## CaMg3C6 in Pm
TASK results
theoretical bandgap: 2.23 eV